{"formula": "stepped 4H-SiC(0001) surface with bilayer steps, H-terminated except at the reaction site", "case": "reaction H(g) + F* → HF(g) (abstraction by a radical) at a surface C atom at a step's edge, a neighbouring C bears H, 2.62 nm² cell", "xc": "transition-state theory on r²SCAN+rVV10", "remark": "this method missed its lab check on barriers; a barrierless path may exist", "log10(rate/s⁻¹) per free site from the gas at 1 Torr, 1100 °C": 4.0, "log10(rate/s⁻¹) per free site from the gas at 1 Torr, 1350 °C": 4.3, "log10(rate/s⁻¹) per free site from the gas at 1 Torr, 1600 °C": 4.5}
{"formula": "α-cristobalite SiO2(101) with 4.9 F per nm²", "case": "ligand transfer F* + Zn(CH3)2 → CH3* + ZnF(CH3), which hands CH3 to a top Si atom (originally bonded to 3 O and 1 F), 1.63 nm² cell", "xc": "transition-state theory on ωB97M-V//r²SCAN+rVV10 with a CCSD(T) cluster correction", "remark": "r2SCAN+rVV10 missed its lab check on barriers", "log10(rate/s⁻¹) per free site, from the gas at 1 Torr and 150 °C": -10.7, "log10(rate/s⁻¹) per free site, from the gas at 1 Torr and 250 °C": -8.5, "log10(rate/s⁻¹) per free site, from the gas at 1 Torr and 350 °C": -6.9, "log10(k/s⁻¹) from the adsorbed state at 150 °C": -3.6, "log10(k/s⁻¹) from the adsorbed state at 250 °C": -0.7, "log10(k/s⁻¹) from the adsorbed state at 350 °C": 1.3}
{"formula": "Si(111), with one H on each top Si atom", "case": "etch step (*Si)SiBr3 + HCl(g) → *SiH + SiBr3Cl(g) (HCl breaking the last Si-Si back bond), 1.15 nm² cell", "xc": "transition-state theory on HSE06-D3(BJ)//r²SCAN+rVV10 with a ωB97M-V cluster correction", "remark": "r2SCAN+rVV10 missed its lab check on barriers", "log10(r/s⁻¹) for barrier crossing per vacant site from the gas at 1 Torr and 25 °C": -35.0, "log10(r/s⁻¹) for barrier crossing per vacant site from the gas at 1 Torr and 250 °C": -18.8, "log10(r/s⁻¹) for barrier crossing per vacant site from the gas at 1 Torr and 600 °C": -10.0, "log10(k/s⁻¹) for barrier crossing from the adsorbed state at 25 °C": -29.3, "log10(k/s⁻¹) for barrier crossing from the adsorbed state at 250 °C": -11.8}
{"formula": "clean GaN(10-10)", "case": "reaction GeH4(g) → GeH3* + H* (dissociative adsorption; GeH3 goes to the N atom and H to the Ga atom) at two bonded surface atoms (bare Ga and bare N), 1.32 nm² cell", "xc": "transition-state theory on HSE06-D3(BJ)//r²SCAN+rVV10", "remark": "r2SCAN+rVV10 missed its lab check on barriers", "log10(rate/s⁻¹) per free site from the gas at 1 Torr, 700 °C": 3.3, "log10(rate/s⁻¹) per free site from the gas at 1 Torr, 900 °C": 3.2, "log10(rate/s⁻¹) per free site from the gas at 1 Torr, 1100 °C": 3.2, "log10(k/s⁻¹) from the adsorbed state at 700 °C": 9.9, "log10(k/s⁻¹) from the adsorbed state at 900 °C": 10.2, "log10(k/s⁻¹) from the adsorbed state at 1100 °C": 10.4}
{"formula": "Ge(100)-(2×1), with one Cl on each dimer atom", "case": "etch step (*Ge)2GeCl2 + HCl(g) → (*Ge)GeCl3 + *GeH (HCl breaking the Ge-Ge back bond; once the site has reacted with 1 Cl2), 1.28 nm² cell", "xc": "transition-state theory on HSE06-D3(BJ)//r²SCAN+rVV10 with a ωB97M-V cluster correction", "remark": "r2SCAN+rVV10 missed its lab check on barriers; a lower path may exist; includes the strain of a crowded layer", "log10(rate/s⁻¹) per free site, from the gas at 1 Torr and 25 °C": -15.4, "log10(rate/s⁻¹) per free site, from the gas at 1 Torr and 250 °C": -7.4, "log10(rate/s⁻¹) per free site, from the gas at 1 Torr and 600 °C": -2.9, "log10(k/s⁻¹) from the adsorbed state at 25 °C": -8.8}
{"formula": "Si₀.₅Ge₀.₅(001)-2×1 with H surface coverage, in-plane lattice constant fixed to that of Si (ε = −2.0%)", "case": "reaction Si2H6(g) + H* → SiH3* + SiH4(g) (exchange with a surface group; the molecule's Si atom gives one of its own H atoms to the leaving group, and takes the surface's) at a surface Si atom, 2.36 nm² cell", "xc": "transition-state theory on rev-vdW-DF2//r²SCAN+rVV10", "remark": "not checked against measurements; one random arrangement of the alloy", "log10(rate/s⁻¹) per free site from the gas at 1 Torr, 400 °C": -8.4, "log10(rate/s⁻¹) per free site from the gas at 1 Torr, 600 °C": -5.9, "log10(rate/s⁻¹) per free site from the gas at 1 Torr, 800 °C": -4.2, "log10(rate/s⁻¹) per free site from the gas at 1 Torr, 1000 °C": -3.0, "log10(k/s⁻¹) from the adsorbed state at 400 °C": -0.1, "log10(k/s⁻¹) from the adsorbed state at 600 °C": 2.8}
{"formula": "a-Si₂N₂O with coverages of 1.7 nm⁻² for NH₂, 3.4 nm⁻² for OH and 3.4 nm⁻² for NH", "case": "etch step (*NH)(*O)SiF2 + HF(g) → (*O)SiF3···*NH2 (HF adding across the Si-N back bond; once the site has reacted with 1 HF), at the Si that starts bonded to F at 1.58, F at 1.60, O at 1.62 and N at 1.68 Å, 1.18 nm² cell", "xc": "transition-state theory on r²SCAN+rVV10", "remark": "this method missed its lab check on barriers; a higher saddle may lie on the way; its edge-sharing tetrahedra may be unusually reactive; one patch of a glass that a learned potential made; one site of one small amorphous model; the surface is metastable, as it has a lower form", "log10(r/s⁻¹) for barrier crossing per vacant site from the gas at 1 Torr and 250 °C": -1.9, "log10(r/s⁻¹) for barrier crossing per vacant site from the gas at 1 Torr and 600 °C": -0.4, "log10(k/s⁻¹) for barrier crossing from the adsorbed state at 25 °C": -8.1, "log10(k/s⁻¹) for barrier crossing from the adsorbed state at 250 °C": 0.4, "log10(k/s⁻¹) for barrier crossing from the adsorbed state at 600 °C": 5.0}
{"formula": "bare GaAs (001) slab with a c(4×4)β surface reconstruction", "case": "reaction SiH4(g) → SiH3* + H* (dissociative adsorption) at the two atoms of one dimer (bare As and bare As), the dimer is the middle one of its block, 1.28 nm² cell", "xc": "transition-state theory on r²SCAN+rVV10", "remark": "this method missed its lab check on barriers", "log10(rate/s⁻¹) per free site from the gas at 1 Torr, 400 °C": -7.4, "log10(rate/s⁻¹) per free site from the gas at 1 Torr, 550 °C": -5.4, "log10(rate/s⁻¹) per free site from the gas at 1 Torr, 700 °C": -4.0, "log10(k/s⁻¹) from the adsorbed state at 400 °C": -0.1}
{"formula": "β-Si3N4(0001) with 6.0 NH2 and 6.0 NH per nm²", "case": "etch step (*N)SiF3 + MeOH(g) → *NH + SiF3(OCH3)(g) (MeOH breaking the last Si-N back bond; once the site has reacted with 2 HF; the site also has a dative bond), 1.50 nm² cell", "xc": "transition-state theory on HSE06-D3(BJ)//r²SCAN+rVV10 with a CCSD(T) cluster correction", "remark": "r2SCAN+rVV10 missed its lab check on barriers; the reference surface relaxed to a lower form", "log10(r/s⁻¹) for barrier crossing per vacant site from the gas at 1 Torr and 25 °C": -8.3, "log10(r/s⁻¹) for barrier crossing per vacant site from the gas at 1 Torr and 250 °C": -4.4, "log10(r/s⁻¹) for barrier crossing per vacant site from the gas at 1 Torr and 600 °C": -2.2, "log10(k/s⁻¹) for barrier crossing from the adsorbed state at 25 °C": -6.2, "log10(k/s⁻¹) for barrier crossing from the adsorbed state at 250 °C": 1.1, "log10(k/s⁻¹) for barrier crossing from the adsorbed state at 600 °C": 5.0}
{"formula": "H-covered In0.5Ga0.5P(001)-2×2", "case": "reaction GaCH3(g) + H* → GaH(CH3)* (insertion in a surface bond) at a surface P atom, one H on each dimer, 1.28 nm² cell", "xc": "transition-state theory on r²SCAN+rVV10", "remark": "not checked against measurements; one random arrangement of the alloy", "log10(rate/s⁻¹) per free site from the gas at 1 Torr, 550 °C": 4.3, "log10(rate/s⁻¹) per free site from the gas at 1 Torr, 700 °C": 4.1, "log10(k/s⁻¹) from the adsorbed state at 400 °C": 8.8, "log10(k/s⁻¹) from the adsorbed state at 550 °C": 9.5, "log10(k/s⁻¹) from the adsorbed state at 700 °C": 9.9}
{"formula": "adsorbate-free, TiO₂-terminated (001) slab of tetragonal SrTiO₃", "case": "etch step CF3I(g) → CF3 (on 1 O and 1 Ti) + I (on 1 Ti) (CF3I breaking its C-I bond), 1.21 nm² cell", "xc": "transition-state theory on HSE06-D3(BJ)//r²SCAN+rVV10", "remark": "not checked against measurements", "log10(rate/s⁻¹) per free site, from the gas at 1 Torr and 25 °C": -26.8, "log10(rate/s⁻¹) per free site, from the gas at 1 Torr and 250 °C": -14.9, "log10(rate/s⁻¹) per free site, from the gas at 1 Torr and 600 °C": -8.4, "log10(k/s⁻¹) from the adsorbed state at 25 °C": -25.3, "log10(k/s⁻¹) from the adsorbed state at 250 °C": -9.1, "log10(k/s⁻¹) from the adsorbed state at 600 °C": -0.5}